First-principles data

r2SCAN+rVV10 gives H_i (within the layer) in free-standing single-layer GaSe (remark: not checked against measurements) a binding energy of the free neutral atom to the sheet (positive if bound) of 0.77 eV.